## monoclinic SnPb3CGe3 (Cm)
SevenNet-0 (machine-learned potential) results
wavenumber of the lowest-lying optical phonon at the Brillouin zone centre (negative if imaginary): 20.18 cm⁻¹